We ran r2SCAN on a Ga atom (bonded to 4 O; 2.78 Å from the defect) at an O vacancy (charge +2; the missing O was bonded to 3 In and 1 Ga; nearest metals In at 2.0 Å, In at 2.2 Å, Ga at 2.8 Å, In at 2.8 Å and In at 3.5 Å) in amorphous InGaZnO4 quenched at 270 K/ps (remark: not checked against measurements; a learned potential made the glass; the structure isn't a minimum in HSE06; includes a lasting rearrangement of the glass; without the cell's charged background, about 0.2 eV higher per unit of positive charge; with the core hole its sign may differ) and found that its initial-state ΔBE(Ga 1s) vs. the Ga mean in the defect-free film is 0.24 eV and its initial-state Ga 1s core-level shift (CLS) from the same atom's binding energy in the pristine structure is -0.36 eV. When interstitial H near the interface of Hf0.5Zr0.5O2/SiO2 on Si(001) (1.5 Å into the amorphous Hf0.5Zr0.5O2 from interface 3, the second interface of SiO2 with Hf0.5Zr0.5O2, bonded to 1 O at charge +1, bonded to 1 Hf at charge -1, Fermi level at the VBM of Si, against H2 molecules) is calculated with HISS (remark: one site in one model; not checked against measurements), the E^f (q = +1) is 0.17 eV, the E^f (q = 0) is 2.59 eV and the E^f (q = -1) is 2.21 eV. We ran r²SCAN+rVV10//rev-vdW-DF2 on the reaction AlH2(CH3)* → AlH2* + CH3* on Al-terminated γ-TiAl(110) (remark: this method puts whole depositions too far uphill; the slab's lower magnetic state isn't used) and found that its ΔE_rxn (species adsorbed separately) is 0.63 eV. We ran LDA on an antiparallel HfS2 homobilayer switching from AbC AcB to AbC BaC stacking by interlayer sliding (under a normal load of 2 GPa, stacking sequence read from the bottom, uppercase = anion) (remark: not checked against measurements) and found that its second-order 2D elastic constant C11 of a single sheet is 86.6 N/m and its second-order 2D elastic constant C12 of a single sheet is 15.0 N/m. We ran LDA on wurtzite GaN with Ca on 12.5% of the cation sites and Hf on 12.5% of the cation sites (stress-free, one quasi-random Ga36Ca6Hf6N48 cell) (remark: not checked against measurements) and found that its longitudinal acoustic velocity along c (open circuit) is 6.48 km/s. When an O atom (bonded to H and C, and to Ni of the surface) of intact adsorbed HCOOH on bare (010) surface of NiSi (space group Pnma, b < a and b < c) (0.89 nm⁻² coverage) is calculated with RPBE ΔSCF on r²SCAN+rVV10 geometries (remark: not checked against measurements; the thin slab distorts; the surface is metastable, as it has a lower form), the binding-energy shift ΔE_b of the O 1s photoemission peak after adding the work function of the surface without adsorbates, taking O attached to H and C in gas-phase HCOOH as zero is -3.27 eV. When a free pair of neutral aluminum and palladium atoms (zero of energy at infinitely separated atoms, lowest electronic state obtained) is calculated with scalar-relativistic CCSD(T) (remark: not checked against measurements), the interaction energy at a separation of 0.5 Å is 1133.5 eV, the interaction energy at a separation of 0.6 Å is 645.6 eV, the interaction energy at a separation of 0.7 Å is 390.8 eV, the interaction energy at a separation of 0.8 Å is 245.4 eV, the interaction energy at a separation of 0.9 Å is 155.7 eV and the interaction energy at a separation of 1 Å is 97.25 eV. We ran r2SCAN on wurtzite-type ZnO with magnesium substituted on 50% of the cation sites ((0001) film, biaxial strain ε = +3%, one Zn24Mg24O48 quasirandom cell, no domain walls) (remark: the same calculation in r2SCAN+rVV10 missed its lab check) and found that its d33,eff of a clamped film along the film normal is 25.69 pm/V. We ran r2SCAN on a free-standing 0.78 nm diameter [100] nanowire of CoSi in P213 (20 atoms per repeat, as Co10Si10) (remark: this method missed its lab check on elements' work functions; magnetic here, unlike the bulk, perhaps spuriously) and found that its WF is 4.64 eV. We ran r²SCAN+rVV10 on layered hexagonal GaN alloyed with Mg and Ti (16.7% and 16.7% of the cation sublattice, respectively), flat layers imposed (zero external stress, random alloy modelled by one Ga32Mg8Ti8N48 SQS) (remark: not checked against measurements) and found that its relative energy with respect to the wurtzite phase is 248.3 meV per formula unit. When a Te-vacancy complex (V_Si–Te_Si) in c-Si (charge +1, spin 1/2, about Cs symmetry, nucleus: Si with 4 Si at 2.35 to 2.36 Å, 5.9 Å from the atom with the most spin) is calculated with r²SCAN on HSE06 geometries (remark: the isotropic part lacks core polarization), the isotropic HFCC of ²⁹Si is -11.7 MHz and the b(²⁹Si) (A∥ = a + 2b) is -1.88 MHz. We ran transition-state theory on optB88-vdW//r²SCAN+rVV10 on the reaction N-H* + MoO2(acac)2 → N-MoO2(acac)* + Hacac (MoO2(acac)2 = bis(acetylacetonato)dioxomolybdenum) at a full inhibitor layer of acetic acid (bound by AcOH + NH2* → C2H3O2* + NH3; 4.3 per nm²), less one molecule per cell, on amorphous Si3N4 with 4.3 NH2 and 4.3 NH per nm² (1.16 nm² cell, gas at 10 Pa) (remark: not checked against measurements; crowded by its periodic images; its edge-sharing tetrahedra may be unusually reactive; one patch of a glass that a learned potential made; the slab has a lower form; with estimated vibrations) and found that its Arrhenius activation energy referenced to the adsorbed state at 250 °C is 1.42 eV and its log10 of the rate constant from the adsorbed state in s⁻¹ at 250 °C is -3.0. We ran LDA on polar orthorhombic Hf0.5Zr0.5O2 (space group 29) with cation-site Be at 3.12% and compensating O vacancies on 1.56% of the O sublattice (zero external stress, random alloy modelled by one Zr16Hf15BeO63 SQS) (remark: not checked against measurements) and found that its computed band gap (counting any defect levels) is 3.80 eV. We ran r2SCAN on the vacancy-mediated Si self-diffusion jump in Ni2Si in Pnma (migration path of 3.11 Å, initial-to-final site vector (-0.5, 0, 0.27) in crystal coordinates) (remark: not checked against measurements; may depend on the cell's size) and found that its energy barrier E_b is 2.16 eV. We ran r²SCAN+rVV10 on bis(ethylcyclopentadienyl)ruthenium adsorbed on a full inhibitor layer of acetylacetone (enol) (bound by Hacac → C5H7O2* + H*; 0.7 per nm²) on a-SiO2 with a surface OH coverage of 4.1 per nm² (cell footprint 1.45 nm²) (remark: not checked against measurements; one patch of a glass that a learned potential made; the slab has a lower form) and found that its energy of molecular adsorption, with negative values meaning bound is -1.05 eV. We ran PBEsol on a Rh self-adatom on Rh(111) with 25 at.% Sn in the outermost layer (remark: the added element's arrangement is assumed) and found that its nearest-neighbour distance to Rh at the saddle point for the most facile hop is 2.36 Å, its perpendicular height at the transition state for the most favourable hop, referenced to the clean surface's highest atom is 1.63 Å, its Bader charge at the transition state for the most favourable hop is -0.15 e and its abs(μ_spin) on the adatom (Hirshfeld, easiest-hop saddle) is 0.00 μB.